crystal & system & theory & remark & out-of-plane IR intensity per cell [km/mol] \\
\hline
α-cristobalite SiO2(101) with 4.9 single silanols per nm² & band of the O-H stretch of weakly hydrogen-bonded OH bonded to Mg and Si (one mode per cell) at the reacting site after the step Mg-O-H* + Hf(NMe2)4 → Mg-O-Hf(NMe2)3* + HNMe2 (earlier: MgCp2 binds at O-H and loses Cp as CpH, then H2O replaces the grafted group's Cp with OH, releasing CpH), 1.6 nm² cell & r2SCAN+rVV10 & not checked against measurements; the product may have lower forms & 0.1 \\